Simulation summary

Compound; Symmetry; Case; lab value; Functional; Result
cubic rhenium trioxide(100); No. 221; -; ReO3 (Pm-3m): work function = 6.75 eV (film, polycrystalline); r2SCAN; workfunction 5.91 eV
gamma-Ca2SiO4; Pnma; (010) surface; -; r2SCAN; IP 4.55 eV